DyTiFe5Co6 intermetallic (Imm2), (001) face
functional: r2SCAN
surface energy: 2.2 J/m2

β-AlCaF5
functional: r2SCAN
electronic permittivity by r2SCAN: 1.97

gallium aluminum nitride (GaAl2N3) (Cm)
functional: Boltzmann equation in r2SCAN
share of the lattice thermal conductivity that is tunnelling between modes at 300 K by the Boltzmann equation in r2SCAN: 0.10 %
ratio of the best direction's lattice thermal conductivity to the worst's at 300 K by the Boltzmann equation in r2SCAN: 1.48
lattice thermal conductivity in its worst direction at 300 K by the Boltzmann equation in r2SCAN: 105.78 W/(m K)
mean width of the phonons, as a share of their frequency, at 300 K by the Boltzmann equation in r2SCAN: 0.27 %
mean lattice thermal conductivity in r2SCAN at 300 K: 129.26 W/(m K)

ZrSnSe4 (P2/m)
functional: rev-vdW-DF2
formation energy: -0.8 eV/atom

ThMn4Al8 intermetallic (I4/mmm)
functional: r2SCAN
largest atomic moment: 2.93 μB
magnetisation: 0.00 T
size of the spin polarisation at Fermi level: 0.00 %
lead of parallel spins over the best other order: -8 meV per magnetic atom

CaLaCrTiO6 (Cm)
functional: HSE06, on the structure from r2SCAN, of the electrons alone, at long wavelengths
refractive index: 2.231
birefringence: 0.027

La3OsSi2 (Pnma)
functional: isotropic Eliashberg theory in PBEsol
superconducting temperature by isotropic Eliashberg theory: 7.6 K

indium rhenium oxide (In6ReO12) (R-3), gap: own, wavelength: 248, period: 100, width: 30, height: 150
functional: r2SCAN, with independent particles
film's refractive index n at 248 nm: 1.87
film's extinction coefficient k at 248 nm: 0.64

magnesium niobium oxide (Mg3Nb2O8) (Cmce)
functional: r2SCAN
shear modulus: 61 GPa
Young's modulus: 154 GPa

KSbO3 (R-3)
functional: DD-r2SCANH with spin-orbit coupling
calculated band gap: 6.5 eV

SrFe2(SeO3)4 (P2/m), (21-1) surface
functional: r2SCAN+U
remark: may be polar
surface energy: 0.6 J/m2

La5GeTe4 (I4/m)
functional: Ziman's formula (on r2SCAN's electron-phonon coupling, with PBEsol's spin-orbit correction)
rise of the phonon-limited resistivity with temperature at 300 K in r2SCAN, with any correction for spin-orbit coupling: 0.346 % per K